First-principles data

tetragonal AuCsIn4 (P4/nmm) by r2SCAN+rVV10 → bulk elastic modulus 25 GPa